First-principles data

5-layer stack of MoS2 in AbA BcB CaC AcA CbC stacking, stacking listed bottom to top, anions in uppercase
functional: LDA
remark: not checked against measurements
lattice const. (fixed to the 1L value): 3.120 Å
ΔV (top vacuum − bottom vacuum): -250.4 mV
out-of-plane 2D polarization (positive upward): -2.217 pC/m

5-layer stack of BN in Ab Ca Bc Cb Bc stacking, stacking listed bottom to top, anions in uppercase
functional: optB86b-vdW
remark: not checked against measurements
lattice const. (fixed to the 1L value): 2.510 Å
interlayer binding energy per unit area per interface: 25.46 meV/Å^2
ΔV (top vacuum − bottom vacuum): -289.0 mV
out-of-plane 2D polarization (positive upward): -2.559 pC/m

a 5-layer stack of WS2 in AbA BcB CaC BcB CbC stacking, sites lettered from the bottom, anions in capitals
functional: optB86b-vdW
remark: not checked against measurements
lattice const. (fixed to the 1L value): 3.168 Å
interlayer binding energy per unit area per interface: 25.18 meV/Å^2
ΔV (top vacuum − bottom vacuum): -57.6 mV
out-of-plane 2D polarization (positive upward): -0.510 pC/m

few-layer WSe$_{2}$ (5 layers, AbA BaB AcA CbC BcB stacking order), stacking listed bottom to top, anions in uppercase
functional: LDA
remark: not checked against measurements
lattice const. (fixed to the 1L value): 3.252 Å
ΔV (top vacuum − bottom vacuum): -130.7 mV
out-of-plane 2D polarization (positive upward): -1.157 pC/m

a bilayer of α-In2Se3 (fourfold side down) on α-In2Se3 (fourfold side up) sliding from AcBbA BcCaB to AcBbA CaAbC stacking, under a vertical pressure of 8 GPa, sites lettered from the bottom, anions in capitals
functional: LDA
remark: not checked against measurements; a layer's own planes slip at some shifts, so it may keep its form only by symmetry; the stacking is a saddle in r2SCAN+rVV10 once the layers' own planes may shear
lattice const. (fixed to the 1L value): 3.982 Å
change in electrostatic potential difference across the slab (vacuum above minus vacuum below): 43.7 mV
half the magnitude of the change in 2D out-of-plane polarization on switching: 0.193 pC/m

stack of MoSe2, MoSe2 and WSe2 (bottom to top) in AbA CaC BcB stacking, atomic planes listed from the bottom, A/B/C for anions, layers strained to share one in-plane unit cell
functional: r2SCAN+rVV10
remark: not checked against measurements
unit cell length a: 3.303 Å
ε$_{biax}$(MoSe$_{2}$ layer): 0.01 %
ε$_{biax}$(WSe$_{2}$ layer): -0.02 %
interlayer binding energy per unit area per interface: 21.62 meV/Å^2
ΔV (top vacuum − bottom vacuum): 133.2 mV
out-of-plane 2D polarization (positive upward): 1.179 pC/m

bilayer of GaSe-type Ga2SSe (Se-Ga-Ga-S from the bottom) on H-MoTe2 sliding from AbA BaaB to AbA CbbC stacking, atomic planes listed from the bottom, A/B/C for anions, layers strained to share one in-plane unit cell
functional: LDA
remark: not checked against measurements
unit cell length a: 3.539 Å
change in electrostatic potential difference across the slab (vacuum above minus vacuum below): 17.2 mV
half the magnitude of the change in 2D out-of-plane polarization on switching: 0.076 pC/m
sliding barrier (out of AbA BaaB stacking): 30.33 meV per unit cell
sliding barrier per area (out of AbA BaaB stacking): 2.796 meV/Å²
sliding barrier (out of AbA CbbC stacking): 5.07 meV per unit cell

0°-aligned InSe bilayer with one layer shifting laterally from AbbA BccB to AbbA CaaC registry, P$_{⊥}$ = 4 GPa, sites bottom → top, anions uppercase
functional: optB86b-vdW
remark: not checked against measurements
lattice const. (fixed to the 1L value): 4.022 Å
change in electrostatic potential difference across the slab (vacuum above minus vacuum below): 31.5 mV
half the magnitude of the change in 2D out-of-plane polarization on switching: 0.140 pC/m
single-layer 2D elastic constant C$_{11}$: 52.7 N/m
single-layer 2D elastic constant C$_{12}$: 14.4 N/m